Within AM05, cubic Ca6HfS8 in #225 is found to have an energy of formation of -2.0 eV per atom.
monoclinic GeSiCSn in #9 (under 5 GPa) was studied in PET-MAD-S 1.6+D3(BJ) (machine-learned potential), where its lowest optical phonon at the zone centre (negative if imaginary) equals 105.4 cm⁻¹.
tetragonal KInS2 in #119 was studied in DFT (r2SCAN), where its hole mass (harmonic mean over directions) equals 1.216 m_e.
Within optPBE-vdW, Li2NbSbO6 in R-3 is found to have a computed smallest direct gap of 3.057 eV.
cubic Nb6SnBi in #200 was studied in MACE-MPA-0 (machine-learned potential), where its lowest optical phonon at the zone centre (negative if imaginary) equals 84.46 cm⁻¹.
Within SOGGA11, Ge3S4Se2 in P3m1 (remark: doubtful: it includes the strain energy of another functional's geometry) is found to have an energy of formation of -0.1 eV per atom.
Within DFT-PBEsol, half-Heusler VCoSn (remark: doubtful) is found to have a mean electronic relative permittivity of 31.25 and a long-wavelength refractive index (mean over directions) of 5.590.
Within DFT-PBEsol, rhombohedral Ti2VMo2 in #166 is found to have a computed band gap of 0.0 eV.
trigonal Mo3S4Se2 in #156 (constrained to the Zr3S4Se2 lattice) was studied in DFT (LDA), where its density of states within about 0.2 eV of the Fermi level equals 1.139 states/eV per atom and its largest spin moment on one atom equals 0.000 μB.
tetragonal GdMnFeSi2 in #119 was studied in hybrid DFT (HSE06), where its computed band gap equals 0.0 eV.
Within PET-OMAD-S (machine-learned potential), Mg2Cd2SeS3 in Imm2 is found to have a transverse speed of sound in a polycrystal of 2.892 km/s and an elastic Debye temperature of 356.8 K.
Within hybrid DFT (HSE06), hexagonal Li2Cu2SeTe in #187 is found to have a computed smallest direct gap of 0.886 eV.